- In$_{3}$Al$_{2}$P$_{3}$Sb$_{2}$ (Cm, no. 8), (010)-oriented surface, slab thickness = 6.3 Å: vdW-DF2 ionization energy 5.4 eV